DFT results

* HfO<sub>2</sub>, tetragonal, S.G. P42/nmc, cation sites 9.38% Y and 9.38% V, cell and ions relaxed to zero stress, single Hf<sub>26</sub>Y<sub>3</sub>V<sub>3</sub>O<sub>64</sub> SQS cell: r2SCAN+rVV10 O effective coordination number 2.9, average length of bonds to O 2.062 angstrom
* rocksalt-structured ZnO with 25% of its cation sites taken by Li and 25% by In, cell and ions relaxed to zero stress, single Zn<sub>24</sub>Li<sub>12</sub>In<sub>12</sub>O<sub>48</sub> SQS cell: r2SCAN+rVV10 O effective coordination number 5.8, average length of bonds to O 2.154 angstrom
* polar orthorhombic (Pca21) Hf0.5Zr0.5O2 with Sr on 3.12% of the cation sites and compensating vacancies on 1.56% of the O sites, clamped to the polar phase's (111) plane at -3% biaxial strain, in its own lowest orientation, one quasi-random Zr16Hf15SrO63 cell: r2SCAN+rVV10 O effective coordination number 3.3, average length of bonds to O 2.116 angstrom
* calcium and tantalum co-doped o-HfO<sub>2</sub> (Pbcn), dopant contents 6.25% Ca and 12.5% Ta of cation sites, cell and ions relaxed to zero stress, single Hf<sub>26</sub>Ta<sub>4</sub>Ca<sub>2</sub>O<sub>64</sub> SQS cell: r2SCAN+rVV10 O effective coordination number 2.8, average length of bonds to O 2.068 angstrom
* Hf<sub>0.5</sub>Zr<sub>0.5</sub>O<sub>2</sub>:Ca (Pca2₁, 6.25% cation-site substitution, 3.12% of O sites vacant for charge balance), polar-phase (001) in-plane lattice, ε<sub>∥</sub> = 0%, this phase in its lowest-energy epitaxial orientation, single quasirandom Hf<sub>15</sub>Zr<sub>15</sub>Ca<sub>2</sub>O<sub>62</sub> supercell: r2SCAN+rVV10 O effective coordination number 3.4, average length of bonds to O 2.136 angstrom